## As1 Ba1 Fe2 P1 in I4mm, tetragonal, [100] axis strained uniaxially by +0.75%
HSE06 hybrid DFT results
volume per atom: 18.3 A^3/atom

## ordered Bi$_{2}$Te$_{0.75}$S$_{2.25}$ in Pm, monoclinic
rVV10 results
formation energy from the elements: -0.40 eV per atom

## Au2 In3 Sn1 in R3m, rhombohedral
HSE06 hybrid DFT results
electronic DOS in a window of about ±0.2 eV centered on the Fermi energy: 0.323 states/eV per atom

## VWN2 in Pmm2
r2SCAN meta-GGA results
bulk modulus: 372 GPa

## GeSi6C in R3m, +0.8% uniaxial strain along [1-100]
GFN1-xTB (tight binding) results
volume per atom: 19.9 A^3/atom

## Ag1 Ca1 Pd1 Y1 in F$\bar{4}$3m, cubic
DFT (PBEsol) results
elastic stiffness coefficient c$_{44}$: 30.35 GPa
directionally averaged bare plasma frequency: 5.750 eV
ρ × λ (directional average): 10.09 10⁻¹⁶ Ω m²
Poisson's ratio (Hill): 0.326
speed of sound (longitudinal, polycrystalline): 4.059 km/s
shear sound speed (polycrystalline): 2.063 km/s

## CaIrSn3 in I4mm
DFT (PBEsol) results
computed band gap: 0.00 eV

## C1 Hf2 N3 Ta2 in P4mm, tetragonal, at the lattice parameters of Hf$_{2}$Zr$_{2}$CN$_{3}$
HSE06 hybrid DFT results
electronic DOS in a window of about ±0.2 eV centered on the Fermi energy: 0.320 states/eV per atom

## S2 Se3 Te1 Ti3 in P1, triclinic
r2SCAN+rVV10 results
formation energy from the elements: -1.32 eV per atom

## WCo2Ni in P4/mmm
DFT-LDA results
average electron speed at the Fermi level: 2.375 10⁵ m/s

## Cu1 Ge1 Ta1 in P6$_{3}$/mmc, hexagonal, at the lattice parameters of ZrCuGe
r2SCAN meta-GGA results
electronic DOS in a window of about ±0.2 eV centered on the Fermi energy: 0.372 states/eV per atom
directionally averaged bare plasma frequency: 2.954 eV
basal-plane Drude plasma energy ħω_p: 2.592 eV
intraband plasma energy for polarisation parallel to the c axis: 3.570 eV
ρ × λ (directional average): 23.92 10⁻¹⁶ Ω m²
product of resistivity and electron mean free path in the ab plane: 29.42 10⁻¹⁶ Ω m²

## Au1 Nb1 in P4/mmm, tetragonal
BEEF-vdW results
elastic stiffness coefficient c$_{13}$: 145.3 GPa
elastic stiffness coefficient c$_{33}$: 237.4 GPa
elastic stiffness coefficient c$_{44}$: 109.0 GPa
Poisson's ratio (Hill): 0.328
speed of sound (longitudinal, polycrystalline): 4.341 km/s
shear sound speed (polycrystalline): 2.197 km/s